DFT results

compound & symmetry & functional & remark & result & measured \\
\hline
Ti5FeZn4 & No. 123 & r²SCAN & - & plasma frequency 2.89 eV; rms Fermi velocity 3.67 ×10⁵ m/s; resistivity times mean free path 22.5 ×10⁻¹⁶ Ω m²; lowest plasma frequency 1.28 eV; highest plasma frequency 3.43 eV; resistivity times mean free path along best axis 16.4 ×10⁻¹⁶ Ω m² & - \\
Gd5Mg3 & P4/mmm & r²SCAN & - & absorption of a small sphere in water (400 to 700 nm) 22 μm²/μm³; absorption of a small sphere in water (700 to 1350 nm) 6.4 μm²/μm³ & - \\
Rh2PtGa2 & No. 164 & r²SCAN & - & resistivity times mean free path along worst axis 11.4 ×10⁻¹⁶ Ω m² & - \\
Sr4BiAs2 & No. 122 & r2SCAN+rVV10 & metallic, and in good metals electrons carry most of the heat & bulk over shear modulus 2.26; longitudinal sound speed 3.37 km/s; transverse sound speed 1.78 km/s; mean sound speed 1.99 km/s; Debye temperature 186 K; minimum lattice thermal conductivity 0.38 W/(m K) & - \\
BaZnMn2F8 & No. 10 & r2SCAN+U & - & distance to the next valence band of its spin 0.42 eV & - \\
Hf5NbIn2 & I4/mmm & r²SCAN & - & interband ε2 (0.5 eV) 46; interband ε2 (0.75 eV) 29; interband ε2 (1 eV) 30; interband ε2 (1.25 eV) 29; interband ε2 (1.5 eV) 27; interband ε2 (2 eV) 24 & - \\
C13H13BrN2O2 & No. 4 & r2SCAN+rVV10 & - & calculated least direct gap 3.74 eV & - \\
Tutton salt Rb2Zn(SO4)2·6H2O & - & r2SCAN shifted to the HSE06 gap & - & refractive index at long wavelengths 1.51; electronic permittivity 2.27; refractive index at 589 nm 1.51; birefringence at long wavelengths 0.010; birefringence at 589 nm 0.011; Abbe number 85 & refractive index = 1.4884 (monoclinic, single crystal, at 589 nm, middle principal value) \\
Rh6PtCu & C2/m & r²SCAN & - & reflectance (450 nm) 76 %; reflectance (550 nm) 79 %; reflectance (633 nm) 81 %; reflectance (650 nm) 81 % & - \\
KSbSe2 & No. 2 & r2SCAN+rVV10 & - & elastic constant (C44) 8.8 GPa; elastic constant (C55) 7.7 GPa; elastic constant (C66) 8.3 GPa; elastic constant (C14) -0.4 GPa; elastic constant (C15) 0.4 GPa; elastic constant (C16) -0.2 GPa & - \\
Ba3In9Bi2 & No. 71 & r²SCAN & - & reflectance (450 nm) 59 %; reflectance (550 nm) 59 %; reflectance (633 nm) 61 %; reflectance (650 nm) 61 % & - \\
YNi2Zn4 & P42/mnm & r²SCAN & - & permittivity at 633 nm (ε1) -7.7; permittivity at 633 nm (ε2) 19 & - \\
CuAu5Ga2 & No. 55 & r²SCAN & - & states at the Fermi level per eV per atom of its element (Cu 3d) 0.094; states at the Fermi level per eV per atom of its element (Au 5d) 0.079; states at the Fermi level per eV per atom of its element (Ga 4s) 0.094; states at the Fermi level per eV per atom of its element (Ga 4p) 0.34 & - \\
Ag2CuMnF8 & C2 & r2SCAN+U & - & mean Bader charge (Ag) 1.08 e; mean Bader charge (Cu) 1.45 e; mean Bader charge (Mn) 2.04 e; mean Bader charge (F) -0.71 e & - \\
CaBeZr2N4 & No. 63 & r²SCAN & - & electron mass (along a) 0.22 m_e; electron mass (along b) 0.47 m_e; electron mass (along c) 0.83 m_e & - \\
Mn3FeCo4 & P4/mmm & r²SCAN & - & formation energy -0.16 eV per atom & - \\
NiPd2B & No. 51 & r²SCAN & - & formation energy -0.16 eV per atom & - \\
Y2CuSi2 & No. 12 & r²SCAN & - & nearest neighbours (Cu–Si) 2.43 Å; nearest neighbours (Si–Si) 2.48 Å; nearest neighbours (Y–Si) 2.93 Å & - \\
Ti3SiC & No. 63 & r²SCAN & metallic, and in good metals electrons carry most of the heat & electronic thermal conductivity by Wiedemann Franz at 300 K 26 W/(m K); bulk over shear modulus 1.53; longitudinal sound speed 8.49 km/s; transverse sound speed 5.02 km/s; mean sound speed 5.56 km/s; Debye temperature 695 K; minimum lattice thermal conductivity 1.8 W/(m K) & - \\
LiCuIn2S4 & No. 82 & r2SCAN + SOC & - & valence spin splitting 0.00 meV; valence spin splitting coefficient α 0.09 eV Å; conduction spin splitting 0.00 meV & - \\
BaTeF6 & No. 12 & r²SCAN & - & nearest neighbours (Te–F) 2.08 Å; nearest neighbours (Ba–F) 2.60 Å & - \\
Y10FeCd3 & No. 194 & r²SCAN & - & log moment slope with log volume 1.45; hydrostatic bulk modulus 50.0 GPa & - \\
Fr2Mg2Po3 & C2/m & r2SCAN+rVV10 & - & distance to the next valence band 0.40 eV & - \\
C9H8N3O5SV & No. 11 & r2SCAN+rVV10 & - & mean electron effective mass 2.30 electron masses & - \\